Ba3InO (space group No. 221) was studied in r2SCAN, where its volume equals 33.3 A^3/atom.

Within r2SCAN, NiPtTe10 (space group C2/m) (+2% biaxial strain in the (001) plane) is found to have a calculated band gap of 0.00 eV.

Within r2SCAN+rVV10, KAuF4 (space group No. 123) (remark: doubtful: it includes the strain energy of another functional's geometry) is found to have a heat of formation of -1.73 eV atom⁻¹.

Within PBEsol, RhPt5Al4 (space group No. 123) is found to have a bulk modulus B0 of 218 GPa.

Within HSE06, CaSnS2 (space group No. 129) (starting structure Pmn2_1) is found to have a calculated band gap of 0.87 eV.

Sr2Pd3ZnGa4 (space group No. 115) was studied in PET-OMat-S (machine-learned potential) (remark: without LO-TO splitting), where its highest-frequency Γ mode without LO–TO splitting equals 183 cm⁻¹.

Within PBEsol, LaIr2Ga2 (space group P4/nmm) is found to have a heat of formation of -0.71 eV atom⁻¹.

Au2SnSb2 (space group No. 166) was studied in WC, where its near-Fermi-level density of states (DOS, window half-width ≈ 0.2 eV) equals 0.482 states/eV per atom.